DFT results

substitutional Zn on an Hf site near the amorphous HfO2/amorphous In3GaZn2O8 interface, 1.7 Å into the amorphous HfO2 from interface 2, at a site bonded to 6 O by DFT-HSE06 (remark: one site in one model; a metastable level; involves a charge at which the stack's own anions bond to each other; this method missed its lab check) -> defect level (+1/0) above E_V of a-In3GaZn2O8 0.86 eV, E_C − E_t (+1/0, a-In3GaZn2O8) 1.41 eV, defect level (+1/0) above E_V of a-HfO2 0.80 eV, E_C − E_t (+1/0, a-HfO2) 4.75 eV, defect level (0/-1) above E_V of a-In3GaZn2O8 2.00 eV, E_C − E_t (0/-1, a-In3GaZn2O8) 0.27 eV
substitutional C on an O site near the amorphous Al2O3/amorphous In3GaZn2O8 interface, 2.3 Å into the amorphous In3GaZn2O8 from interface 1 by DFT-r2SCAN (remark: one site in one model; one charge is only metastable; the glass itself may hold the carrier; a nearby site is lower; a lower state of another sort isn't counted; includes a wider rearrangement of the stack; an unsure charge correction; the same calculation in HSE06 missed its lab check) -> defect level (+6/+4) above E_V of a-In3GaZn2O8 1.64 eV